First-principles data

orthorhombic MnB(001) surface [Cmcm], 8.8 Å film; HSEsol; WF 4.5 eV
cubic NiSbTe(001) surface [P2<sub>1</sub>3], 9.4 Å film; r²SCAN; WF 4.5 eV